RbMn4AsS3 in Amm2, orthorhombic | r2SCAN+rVV10 | maximum local magnetic moment 3.87 μ_B | saturation magnetization 0.00 T | energy advantage of parallel spin alignment over the best alternative arrangement -513 meV per magnetic atom